Computed values

With B2GP-PLYP-D3(BJ)//ωB97X-D3(BJ), we obtain for gaseous Bi(SiH3)2 (name: bis(silyl)bismuth) (remark: not checked against measurements) a vertical IE of 7.67 eV, an adiabatic IP of 7.44 eV, an EA_vert of 1.71 eV, an adiabatic electron affinity (AEA) of 1.85 eV and an anion vertical electron detachment energy (VEDE) of 2.00 eV.
Calculations on gaseous TaEtCl3 (name: trichloro(ethyl)tantalum) with B2GP-PLYP-D3(BJ)//ωB97X-D3(BJ) (remark: not checked against measurements) yield a vertical IE of 7.00 eV, an adiabatic ionization energy (rearranged cation) of 6.57 eV and an EA_vert of 1.00 eV.